First-principles data

Compound, Symmetry, System, Method, Remark, Ballistic electrical conductance per unit transverse length [G₀/nm], Ballistic conductance per unit cross-sectional area [×10¹⁵ S/m²], Ballistic conductance per unit area relative to bulk, Ratio of electrical conductivity to that of the bulk for a common constant relaxation time, G↑/(G↑ + G↓) in the ballistic limit (↑ = majority spin) [%]
Ti, P63/mmc, "free-standing 0.76 nm thick (10-10) film, 6 atomic layers, both faces Ti-terminated and cut 0.85 Å above the next layer, 300 K, current along [1-210]", r²SCAN, "not checked against measurements; a lower magnetic state may have been missed; the relaxation wasn't fully converged; magnetic here, unlike the bulk, perhaps spuriously; functionals differ widely on its moments", 5.20, 0.529, 0.864, 0.738, 68